{"formula": "a-S₅₈As₄₂", "xc": "r2SCAN+rVV10", "remark": "a learned potential made the glass", "density (d) [g/cm³]": 3.158, "modulus of elasticity in tension [GPa]": 14.873, "mean coordination": 2.410, "average bond length d_avg [Å]": 2.293, "energy of formation ΔEf [eV atom⁻¹]": -0.066}
{"formula": "amorphous Ge44In11Se26Te19", "xc": "r2SCAN+rVV10", "remark": "a learned potential made the glass", "mass per unit volume [g/cm³]": 5.37}